First-principles data

monoclinic hafnium dioxide (space group No. 14), S_O–Ti_Hf pair, charge +1, spin 1/2, on the O site with 3 Hf at a mean 2.08 Å, about C1 symmetry, nucleus: Hf with 6 O at 2.07 to 2.19 Å and 1 S at 2.49 Å, 2.49 Å from the atom with the most spin / DD-PBE0 on HSE06 geometries (remark: this charge is never the stable one; the isotropic part lacks core polarization) / A_iso(¹⁷⁷Hf) -11.4 MHz / dipolar ¹⁷⁷Hf hyperfine coupling constant T (A∥ = a_iso + 2T) -0.68 MHz